Calculated properties

germanium (space group Fd-3m) substitutionally doped with bismuth to 2.0×10²⁰ atoms/cm³ (0.463 atomic percent) (neutral dopants in a periodic supercell, undoped r2SCAN lattice parameters, without SOC, CBM taken at L) was studied in TASK on r²SCAN geometries (remark: not checked against measurements; the sampled k-points may miss some valleys), where its Fermi energy measured from the bottom of the conduction band equals 0.186 eV.